{"compound": "PtMg₂Ba", "space_group": "R3m", "method": "PBEsol", "bulk modulus B_0 [GPa]": 38}
{"compound": "TiRu2", "space_group": "Cmcm", "method": "OFR2", "remark": "doubtful: it includes the strain energy of another functional's geometry", "enthalpy of formation [eV per atom]": -0.20}